First-principles data

PBEsol ΔSCF on HSE06 geometries gives a Ge atom (bonded to 2 Ge at 2.46 Å and 1 Si at 2.46 Å; 2.1 Å from the defect's centre; 4.7 Å into the Si0.5Ge0.5 from the interface) at a Si vacancy (charge -2; 3.5 Å into the Si0.5Ge0.5 from the interface) in a stack of coherently strained Si0.5Ge0.5 on (001) silicon (remark: atoms' shifts narrowly missed their lab check; one small model of the interface) a core-level Ge 2p binding-energy shift (relative to the same atom without the defect) of -0.84 eV, an initial-state part of the Ge 2p shift (relative to the same atom without the defect) of -0.76 eV and a final-state (screening) part of the Ge 2p shift (relative to the same atom without the defect) of -0.08 eV. HSE gives a Va(Hf)-W(Hf) pair in ordered Hf0.5Zr0.5O2 (space group Pc, No. 7) (polar orthorhombic phase, Hf and Zr in alternate (001) planes, charge -3, spin 1/2, about C1 symmetry, nucleus: O with 1 W at 1.82 Å and 1 Zr at 2.13 Å, 1.82 Å from the atom with the most spin) a principal ¹⁷O hyperfine value (smallest in size) of 8.26 MHz, a principal ¹⁷O hyperfine value (middle in size) of 16.2 MHz, a principal ¹⁷O hyperfine value (largest in size) of -26.9 MHz and a core-polarization part of the isotropic ¹⁷O hyperfine coupling of 6.06 MHz. LDA on PBEsol geometries gives randomly distributed substitutional Ni on Ti sites in TiSi2 (space group Fddd, No. 70) (concentration 9% on the titanium sublattice, 2.9 per 100 sites overall) a density of states at the Fermi level of 0.37 states/(eV atom). r2SCAN+rVV10 gives a neutral Sn atom on C's site in diamond(110):H (1.07 nm² slab cell) a Bader charge of the Sn atom (in the fifth atomic layer) of 1.77 e. HSE predicts that C_O with an additional H near the a-SiO2/a-InGaZnO4 interface, model 2 (6.6 Å into the a-InGaZnO4 from interface 1) (remark: one site in one model; includes a wider rearrangement of the stack; the passivant doesn't stay bonded at the defect; not checked against measurements) has a binding energy (positive if bound) relative to a free H atom (charge 0 before and after) of 2.54 eV. r2SCAN+rVV10 predicts that an N atom (bonded to C and Mo, and to 2 Ru of the surface) of intact adsorbed Mo(NtBu)2(NMe2)2 on clean Ru(0001) (surface coverage 0.63 nm⁻²) (remark: partly dissociated, with a bond stretched by over 18%) has a bond length N-C of 1.50 Å, a bond length N-Mo of 2.10 Å, a shortest bond length N-Ru (to the surface) of 2.13 Å, a longest bond length N-Ru (to the surface) of 2.21 Å and a height above the adsorbate-free surface's top heavy atom of 1.9 Å. PBE0-D3(BJ)//ωB97X-D3(BJ) predicts that Rh(Me-amd)(CO)2(g) + CH3(g) → Rh(CH3NC(CH2)NCH3)(CO)2(g) + CH4(g) (Me-amd: N,N'-dimethylacetamidinate) (remark: the same calculation in ωB97M-V missed its lab check on activation energies) has an activation enthalpy at 298 K (from separated reactants, doublet path) of 24.7 kJ/mol. LAK on r2SCAN geometries gives an O atom (bonded to 3 Ga at 1.88 to 1.90 Å) in amorphous Ga-Zn mixed oxide with a molar Ga-to-Zn ratio of 2:1 (pristine structure from quench run 7) (remark: such values missed their lab check; a learned potential made the glass) a quadrupole coupling C_Q of ¹⁷O of 5.57 MHz. rev-vdW-DF2 gives the Si/Nb(110) penetration TS (θ = 1.6 Si atoms nm⁻², between the preferred surface site and the preferred subsurface site 2.15–4.3 Å deep) (remark: the saddle leads to a state with a displaced host atom) a vibrational frequency of Si in the fixed host (lower of two modes across the path) of 294 cm⁻¹ and a vibrational frequency of Si in the fixed host (higher of two modes across the path) of 513 cm⁻¹. optB88-vdW//rev-vdW-DF2 gives the reaction Al(CH3CH(CH2)CH3)2F* → Al(CH3CH(CH2)CH3)F* + CH3CH(CH2)CH3* on Al-terminated D023-ZrAl3(110) (remark: the same calculation in rev-vdW-DF2 missed its lab check) an activation barrier from the adsorbed reactant of 0.02 eV and an energy of the transition state relative to the gas-phase reactant of -1.80 eV. r2SCAN+rVV10 gives reconstructed NH2-bearing α-cristobalite SiO2(101) with F in place of 3.7 NH2 per nm² (lateral cell area of 1.63 nm²) (remark: the surface is metastable, as it has a lower form) a mean Bader charge before the modification (surface Si bonded to 1 F of the added atoms) of 3.33 e, a mean Bader charge after the modification (surface Si bonded to 1 F of the added atoms) of 3.37 e, a mean length of the intact back bonds to O before the modification (surface Si bonded to 1 F of the added atoms) of 1.623 Å and a mean length of the intact back bonds to O after the modification (surface Si bonded to 1 F of the added atoms) of 1.609 Å. r²SCAN predicts that hexagonal ZnO (P63mc) with Ge substituting for 2.78% of the Zn atoms (1.2×10²¹ cm⁻³) (ordered neutral dopants, r2SCAN lattice parameters of the pristine host, site symmetry 3m, spin-orbit coupling neglected) (remark: the same calculation in HSE06 missed its lab check; another form is close in energy, and other methods may prefer it) has a calculated change in the band gap (undoped host with as many electrons in jellium) of -0.050 eV, a rise of the absorption edge (undoped host with as many electrons in jellium) of 1.854 eV, an optical effective mass (undoped host with as many electrons in jellium) of 0.565 m_e and a unscreened plasma energy (undoped host with as many electrons in jellium) of 2.40 eV.